Calculated properties

With RPBE, we obtain for Li₈Se₃O (space group #221) (remark: doubtful: it includes the strain energy of another functional's geometry) an energy relative to the composition-weighted average of Li₂O and Li₂Se in their Fm-3m forms of 112.1 meV atom⁻¹.